When Si2H6* → SiH3SiH2* + H* on NbSi2(10-12), Si-terminated, 7.8 CH3 nm⁻² precoverage (supercell area of 1.53 nm²) is calculated with r²SCAN+rVV10//rev-vdW-DF2 (remark: the same calculation in rev-vdW-DF2 missed its lab check on clean surfaces' barriers; the surface itself rearranges; the layer rearranges into a higher form than its reference, and a lower one may exist; may include a further rebuilding of the surface; only an estimate, as no saddle converged), the E_TS − E(separately adsorbed products) is 0.89 eV.
When interstitial O near the a-Al2O3/a-InGaZn4O7 interface (d = 0.1 Å from interface 1 into a-Al2O3, bonding: 2 O (q = +2), 2 Al + 3 Zn (q = -2)) is calculated with r2SCAN (remark: one site in one model; a metastable level in HSE06; the glass itself may hold the carrier; includes a wider rearrangement of the stack; the defect moves or rebonds away from this site; not converged with the cell's size; the same calculation in HSE06 missed its lab check), the ε(-1/-2) − E_VBM, a-InGaZn4O7 is 0.68 eV.
We ran PBEsol ΔSCF on r²SCAN geometries on the Ti_{Si}–Vac_{C} center in 4H-SiC (4H polytype, charge +2, on the C site with 4 Si at 1.88 to 1.90 Å and the Si site with 4 C at 1.88 to 1.89 Å, atom: Ti with 3 C at 1.99 to 2.04 Å, part of the defect) (remark: such values missed their lab check, which had only other elements) and found that its Ti 2p XPS chemical shift vs. Ti on the Si site (q = 0) is 1.24 eV.
We ran DD-PBE0 on HSE06 geometries on the F_{O}–F_{O} center in theta-Al2O3 (C2/m) (charge -1, spin 1/2, on the O site with 3 Al at a mean 1.83 Å and the O site with 3 Al at a mean 1.79 Å, about C1 symmetry, nucleus: Al with 2 O at 1.83 to 1.87 Å, 1 F at 1.98 Å and 1 Al at 2.46 Å, with the most spin) (remark: the sign means little, as η is near 1) and found that its ²⁷Al C_Q is 19.2 MHz.
When an O atom (bonded to 1 In and 2 Ga; 3.05 Å from the defect) at an O vacancy (charge +2; the missing O was bonded to 2 In, 1 Ga and 1 Zn; nearest metals Ga at 2.1 Å, In at 2.3 Å, Zn at 2.6 Å, In at 3.1 Å and Zn at 3.3 Å) in non-crystalline In–Ga–Zn oxide with [In]:[Ga]:[Zn] = 1:2:1 is calculated with r2SCAN (remark: such values missed their lab check; a learned potential made the glass), the ¹⁷O NMR quadrupolar coupling parameter C_Q is 5.67 MHz and the EFG tensor asymmetry is 0.35.
When the etch step (*Ge)2(*GeI)GeI + HCl(g) → (*Ge)2GeICl + *GeHI (HCl breaking the Ge-Ge dimer bond) on Ge(100)-(2×1), with one I on each dimer atom (1.28 nm² cell) is calculated with transition-state theory on r²SCAN+rVV10 (remark: this method missed its lab check on barriers), the common logarithm of the rate in s⁻¹ per empty site for crossing the barrier from the gas at 1 Torr and 25 °C is -31.0, the common logarithm of the rate in s⁻¹ per empty site for crossing the barrier from the gas at 1 Torr and 250 °C is -16.5, the common logarithm of the rate in s⁻¹ per empty site for crossing the barrier from the gas at 1 Torr and 600 °C is -8.7, the log₁₀ of the surface reaction rate constant k (s⁻¹) from the adsorbed state at 25 °C is -25.7 and the log₁₀ of the surface reaction rate constant k (s⁻¹) from the adsorbed state at 250 °C is -10.1.
When thermal ALD of TiN on N/Ti-terminated TiN(100) from Ti(N(CH3)2)3Cp, then NH3 (doses: 10 Pa for 2 s then 100 Pa for 10 s, with 5 s purges) is calculated with a mean-field microkinetic model on RPBE//rev-vdW-DF2 (worse than guessing on published processes) (remark: this model missed its lab check; the model lacks some of a nitride's states, so a lack of growth may be false; growth from the precursor alone may be false; the model has no sink for the precursor's carbon, so any that stays limits growth; no growth of TiN; that may be false, as this functional puts deposition too far uphill), the net number of N atoms deposited per unit area per cycle at 100 °C is 0.00 atoms/nm², the net number of Ti atoms deposited per unit area per cycle at 100 °C is 0.00 atoms/nm², the net number of N atoms deposited per unit area per cycle at 200 °C is 0.00 atoms/nm², the net number of Ti atoms deposited per unit area per cycle at 200 °C is 0.00 atoms/nm², the net number of N atoms deposited per unit area per cycle at 300 °C is 0.00 atoms/nm² and the net number of Ti atoms deposited per unit area per cycle at 300 °C is 0.00 atoms/nm².
When the Al_{La}–Zr_{La} center in A-La2O3 (charge 0, spin 1/2, about Cs symmetry, nucleus: O with 1 Al at 1.78 Å, 1 Zr at 2.34 Å and 2 La at 2.51 Å, 2.34 Å from the atom with the most spin) is calculated with r²SCAN on HSE06 geometries (remark: this charge is never the stable one; in a test radical the isotropic part was over 25% off the all-electron value), the isotropic ¹⁷O hyperfine constant A_iso is -15.4 MHz and the uniaxial hyperfine constant b of the oxygen-17 nucleus (A∥ = a + 2b) is -2.78 MHz.
When an interstitial O atom near the interface of a SiO2 layer on Si(110) (bonded to 2 Si (charge 0) or 2 Si (charge -2), 1.7 Å into Si from interface 1) is calculated with TASK (remark: one site in one model; its rebonding leaves an atom further out short of a bond; the defect moves or rebonds away from this site; its depth differs with its charge; the same calculation in HSE06 missed its lab check), the effective Hubbard correlation energy U of the defect at charge -1 is -3.11 eV.
When an O atom (bonded to 3 In and 1 Ga; 2.88 Å from the defect) at an O vacancy holding one H (charge -1; as H on metal; the missing O was bonded to 2 In and 2 Zn; nearest metals Zn at 1.9 Å, In at 2.2 Å, In at 2.3 Å, Zn at 2.3 Å and Zn at 3.0 Å) in amorphous In-Ga-Zn oxide (In:Ga:Zn = 3:1:1) is calculated with LAK on r²SCAN geometries (remark: such values missed their lab check; a learned potential made the glass; it may ionize in a larger cell; metals trap two of the electrons, and in HSE06 such forms are almost never as stable as charge +1), the ¹⁷O NMR quadrupolar coupling parameter C_Q is -1.49 MHz.
We ran rev-vdW-DF2 on Ta adsorbed on free-standing single-layer 2H-MoS2 (remark: the adatom has sunk in, nearly as a split interstitial; the same atoms are lower as another defect; such values missed their lab check) and found that its E(0/1−) - E_VBM is 1.71 eV, its E_CBM - E(0/1−) is 0.01 eV and its vacuum-aligned ε(0/-1) is -4.45 eV.
When Mo(CH3)Cl3* + H* → MoCl3* + CH4* on Mo(111) is calculated with rev-vdW-DF2 (remark: this method missed its lab check; only an estimate, as no saddle converged; further bonds break past the saddle), the transition-state energy relative to the separately adsorbed reactants is 0.74 eV.
When a wurtzite Al0.67Sc0.33N(0001) capacitor with Co(0001) electrodes under short-circuit boundary conditions (8 cation planes thick, ordered alloy with zigzag chains of the rarer cation, hcp Co strained to fit the film, abrupt single-domain model, at the interface that the polarization points toward) is calculated with r²SCAN+rVV10 (remark: not checked against measurements; an electrode reconstructed), the interplanar distance from the film's interfacial cation layer to the nearest electrode plane is 2.46 Å, the buckling of the interfacial electrode plane is 0.33 Å, the electrode Bader charge (half nearest the interface) is -4.17 e/nm², the mean magnetic moment in the electrode's first plane is 1.80 μB, the avg. Bader charge, outermost film N is -2.21 e and the max. height of film N above the film's terminating cation layer is -0.50 Å.
When the Zn_{Al}–H_{i} center in AlN (N↑ − N↓ equivalent to 1 μB at q = -1 and 0 μB at q = -2) is calculated with HISS (remark: one charge is never the lowest (negative U); the pair isn't bound at some charges; such barriers missed their lab check, and real ones can be far lower), the height of the crossing point above the initial-state minimum in the configuration coordinate diagram, electron capture at q = -1 is 0.38 eV, the Marcus barrier for electron capture in charge state -1 is 0.51 eV and the Marcus barrier height for hole trapping at the defect with charge -2 is 0.47 eV.
When perovskite BaZrO3 with 2 In substituting for Zr and 1 O vacancy per 8 formula units (lowest-energy atomic arrangement found, Pmm2 after optimization at zero stress) is calculated with r²SCAN+rVV10 (remark: not checked against measurements; its symmetry isn't settled), the average Ba bond length is 2.952 Å, the smallest nearest-neighbor distance around Ba is 2.824 Å, the Ba effective coordination number is 11.3, the maximum displacement of barium atoms from their ideal sites is 0.07 Å, the average Zr bond length is 2.096 Å and the smallest nearest-neighbor distance around Zr is 2.074 Å.
We ran r2SCAN on sphalerite-structure ZnO:(Na,Y) with 16.7 at.% Na and 16.7 at.% Y relative to all cations (relaxed lattice parameters and positions (zero stress), one Zn32Na8Y8O48 SQS, no configurational averaging) (remark: the same calculation in HSE06 missed its lab check) and found that its theoretical bandgap (counting any defect levels) is 1.74 eV.
When aqueous-phase rupture of the Ti–N linkage in Ti(OH)3-NHTi(OH)3, a molecular model of surface-oxidised titanium nitride, by water alone (extra explicit H2O: 3, medium: pure water, reaction: hydrolysis) is calculated with ωB97M-V/SMD//B3LYP-D4 (remark: this method missed its lab check; the change with temperature is unreliable; the metal has fewer neighbors than in many solids, so may react far more easily than its film; the metal may hold too few waters; ωB97M-V's barriers on metals are below measured ones; forms with a further bridge, which can be much lower, were left out), the activation free energy at 80 °C (largest rise from the reactants or any earlier minimum) is 12.2 kJ/mol, the log10(k_Eyring/s⁻¹) per bond at 80 °C in pure water is 11.1, the activation free energy at 160 °C (largest rise from the reactants or any earlier minimum) is 15.1 kJ/mol and the log10(k_Eyring/s⁻¹) per bond at 160 °C in pure water is 11.1.
We ran r2SCAN on the (211) facet of TiC (Fm-3m) (15.9 Å slab, relaxed in the 1×1 cell, a cut that shares one atomic plane's atoms between the two sides, with C outermost on one side and Ti on the other) (remark: may depend on the slab's thickness; r2SCAN probably overstates the clean faces' magnetism; the clean faces are a reconstruction, which may need heat to form) and found that its work function (on the side cut with C outermost) is 4.68 eV and its work function (on the side cut with Ti outermost) is 3.32 eV.
We ran r²SCAN+rVV10 on a surface O atom (bonded to Si, and to W of the adsorbate; 0.5 Å below the adsorbate-free surface's top heavy atom; one of 2 alike) beside the adsorbed product of the step O-H* + O-WCl5* → (O)2WCl4* + HCl (earlier: WCl6 binds at O-H and loses Cl as HCl) on amorphous SiO2 with 4.1 OH per nm² (coverage 0.69 per nm²) (remark: one small patch, and a learned potential made the glass; the surface is metastable, as it has a lower form; the product may have lower forms) and found that its oxygen–silicon bond length is 1.64 Å and its substrate–adsorbate bond distance d(O–W) is 1.89 Å.
When the second transition state in the aqueous cleavage of the Ta-O bond of TaO(OH)2-OTaO(OH)2 (a cluster model of Ta2O5) by two HF (3 further explicit waters, etchant at 1 mol/L, its parts already together, a path on which the metal first binds the new group; at this point: Ta-F forms and H transfer) is calculated with ωB97M-V/SMD//B3LYP-D4, the Ta–O(leaving group) Wiberg bond index is 0.94, the charge of the central Ta in Knizia's intrinsic atomic orbital scheme is 2.08 e and the IAO partial charge of the leaving oxygen atom is -0.79 e.
When PtCu3 (Pm-3m) (L1₂-ordered) is calculated with r2SCAN, the q_Bader(Cu) on the Cu site with 8 Cu and 4 Pt nearest neighbours is 0.22 e and the q_Bader(Pt), 12-fold Cu-coordinated site is -0.67 e.
We ran HSE06 on the Al_{Zr}–Ga_{Hf} center in ZrHfO4 (Pc) (polar orthorhombic phase, Hf and Zr in alternate (001) planes, charge -1, spin 1/2, about C1 symmetry, nucleus: Zr with 7 O at 2.01 to 2.42 Å, 2.42 Å from the atom with the most spin) (remark: this charge is never the stable one; the isotropic part lacks core polarization) and found that its ⁹¹Zr dipolar hyperfine term T (A∥ = a_iso + 2T) is 0.28 MHz.
When the reaction N2H4(g) + H* → N2H3* + H2(g) (exchange with a surface group; the molecule's H atom bonds to the surface group's H atom, and the rest of the molecule stays on the surface) at a surface Ga atom on otherwise clean GaN(11-20) surface (cell area 1.14 nm²) is calculated with RPBE//r²SCAN+rVV10 (remark: not checked against measurements), the binding energy of the reactant to the surface (negative if bound) is -1.18 eV, the reaction energy from separated reactants to separated products is -0.06 eV, the pre-desorption reaction energy E_rxn (vs. separated reactants) is 0.02 eV and the energy of desorption of the volatile reaction product is -0.08 eV.
We ran HSE06+rVV10 on r²SCAN+rVV10 geometries on one Sc adatom on free-standing monolayer h-BN with a four-atom hole (one N and its three neighbours) whose 6 rim atoms each carry one H (remark: the same calculation in r2SCAN+rVV10 missed its lab check; a lower state that displaces an atom of the sheet isn't counted) and found that its binding strength at the deepest site, measured from the isolated atom (positive if bound) is 0.37 eV and its most favourable site energy, adatom on the perfect sheet taken as zero is -0.08 eV.
When the reaction TaCp(NH)(CO)* → TaCp(NH)* + CO* on N-terminated ε-TaN(10-11) is calculated with harmonic transition-state theory on rev-vdW-DF2 (remark: this method missed its lab check on barriers), the decadic logarithm of the forward rate coefficient in s⁻¹ at 200 °C is 1.8, the decadic logarithm of the forward rate coefficient in s⁻¹ at 300 °C is 3.8, the decadic logarithm of the forward rate coefficient in s⁻¹ at 400 °C is 5.2 and the common logarithm of the rate constant of the back reaction in s⁻¹ per site, at 300 °C and unit coverages is 7.2.
We ran PBEsol with a finer k-mesh on r²SCAN+rVV10 geometries on a shorted capacitor of wurtzite Al0.67Sc0.33N (0001) on Mo(110) and under W(110) (8 cation planes thick, ordered alloy with zigzag chains of the rarer cation, bcc Mo and bcc W strained to fit the film, abrupt single-domain model, polarized away from the top interface) (remark: the same calculation in HSE06 missed its lab check) and found that its electron injection barrier at the electrode from which the polarization points away is 0.74 eV, its φ_Bn at the interface where P points from the film into the electrode is 1.16 eV, its p-type Schottky barrier with polarisation pointing away from the interface is 2.11 eV and its hole barrier height for polarization directed toward the interface is 1.69 eV.
We ran LAK on r²SCAN geometries on a Zn atom (bonded to 4 O; 3.80 Å from the defect) at an O vacancy holding two H (charge 0; as two H on metals; the missing O was bonded to 1 Ga and 2 Zn; nearest metals Ga at 1.8 Å, Zn at 2.0 Å, Zn at 2.1 Å, Zn at 2.8 Å and Zn at 3.7 Å) in a-Ga-Zn-O (cation ratio Ga:Zn = 1:1) (remark: such values missed their lab check; a learned potential made the glass) and found that its ⁶⁷Zn C_Q is -30.8 MHz.
When EtSH adsorbed on hydroxylated monoclinic ZrO2(001), with 7.5 bridging OH per nm² (intact molecule, surface coverage 0.93 nm^-2) is calculated with r²SCAN+rVV10, the Bader net charge on the adsorbed molecule or its fragments is 0.07 e and the VL shift upon adsorption is -0.62 eV.
We ran harmonic transition-state theory on r²SCAN+rVV10//rev-vdW-DF2 on Hf(CH3)* + CH2* formation from Hf(CH2)(CH3)* on the (210) plane of HfSi with a terminating Si layer (unit cell edges b < c < a) (remark: the same calculation in rev-vdW-DF2 missed its lab check on barriers) and found that its decadic logarithm of the forward rate coefficient in s⁻¹ at 200 °C is -2.1, its decadic logarithm of the forward rate coefficient in s⁻¹ at 300 °C is 0.5, its decadic logarithm of the forward rate coefficient in s⁻¹ at 400 °C is 2.3 and its common logarithm of the rate constant of the back reaction in s⁻¹ per site, at 300 °C and unit coverages is 5.4.
We ran r²SCAN+rVV10 on Ni4 adsorbed on clean wurtzite ZnO(10-10) (lowest-energy isomer identified, without surface reaction) (remark: this method missed its lab check; the intact adatom is only metastable; the program warned about an electronic state; the flat form isn't level) and found that its E_b = [n E_adatom/slab − E_cluster/slab − (n − 1) E_slab]/n is 0.71 eV.
When Re impurity in TiRu (Pm-3m) (chemical potentials bounded by the elemental phases or spontaneous vacancy formation, competing compounds not considered) is calculated with RPBE on r²SCAN geometries (remark: the same calculation in r2SCAN missed its lab check), the activation energy for Ru-vacancy-mediated diffusion at equilibrium under Ru-rich conditions, referenced to the most stable site is 6.80 eV and the Ti-rich equilibrium activation enthalpy of diffusion via V_Ru, with its most stable site as the zero of energy is 5.32 eV.
When H2O + GeF2(OH)(GeH3) → GeH4 + GeF2(OH)2 (in water) (undissociated species, c = 1 mol/L, pure H2O as implicit solvent only) is calculated with ωB97M-V/SMD//B3LYP-D4 (remark: checked against only a few measurements), the ΔG of reaction (25 °C) is 14.6 kJ/mol and the electronic energy difference ΔE_el (products minus reactants) is 30.4 kJ/mol.